We ran r2SCAN+rVV10 on the (11-20) surface of B14As3P11 in R3m and found that its IP is 5.50 eV.

We ran r2SCAN+rVV10 on tetragonal Hf₇Pd₈Sn₄Sb₄ in I-4m2, tetragonal and found that its formation energy per atom is -0.76 eV atom⁻¹.

When Be26GeS27 in F-43m is calculated with hybrid DFT (HSE06), the computed E_g is 1.43 eV.

We ran DFT (r2SCAN) on the (311) surface of Ta6Co8Be15 in Fm-3m (no spin) and found that its surface energy per unit area is 3.07 J m⁻².